Simulation summary

[GW (G0W0 from PBE)] ordered Hf₀.₂₅Ti₀.₇₅O₂ (No. 12), +3% isotropic strain within the (100) plane: calculated band gap = 3.19 eV
[MACE-MPA-0 (machine-learned potential)] AlB₃N₂Sb₂ (No. 160) (remark: doubtful: it relaxed to a cell whose proportions differ from the given one's by over 8%): lowest Γ-point phonon frequency excluding acoustic modes (imaginary reported as negative) = -259.3 cm⁻¹
[DFT (PBEsol)] Ga₂Pb (No. 164), at the lattice parameters of Al₂Pb: mean density of states in a window of roughly ±0.2 eV centred on E_F = 0.449 states/eV per atom, ⟨v_F⟩ = 12.97 10⁵ m/s
[DFT (PBE)] Ge3Si3N8 (Imm2), +2.25% uniaxial strain along [100]: cell volume per atom = 9.5 Å^3/atom
[PET-OMat-S (machine-learned potential)] Ca₂HfO₆Pt (No. 12): cell volume per atom = 12.3 Å^3/atom
[DFT (r2SCAN)] SnGeSi2O8 (P3), +2.4% biaxial strain in the (0001) plane, other dimensions held: electron effective mass m* = 0.65 mₑ
[hybrid DFT (HSE06)] half-Heusler FeSbTa, -1% isotropic strain within the (001) plane (remark: doubtful: the differences between the cells may be largely numerical noise or rounding): calculated E_g^dir = 2.453 eV
[PET-OMat-S (machine-learned potential)] Pd3AgCuIn (P-6m2), at 2.5 GPa: cell volume per atom = 15.9 Å^3/atom
[DFT (PBE)] InSSbTe₂, sheet, at the lattice parameters of BiSbSTe₂ (remark: doubtful): ionization potential = 5.68 eV
[DFT (PBEsol)] Ba2SnTiO6 (P4/mmm), -3% biaxial strain in the (110) plane: calculated band gap = 2.67 eV
[PET-OMat-S (machine-learned potential)] ordered Sc₀.₆Al₀.₄N (No. 166), -3% isotropic strain within the (0001) plane: cell volume per atom = 9.8 Å^3/atom
[DFT (PBEsol)] sinoite (N₂OSi₂), -1% isotropic strain within the (010) plane: calculated E_g^dir = 5.111 eV